Computed values

Task: estimate the HSE06 result for tetragonal Pt2MnTi (I4/mmm, No. 139).
Answer: average volume per atom 15.1 A^3/atom